Crystal  Space group  Theory  Calculated band-gap energy [eV]
Ag4Mg7Ga4SnSe16  P1  HSEsol  1.2
mercury zinc telluride (HgZn3Te4)  Pm  HSE  1.5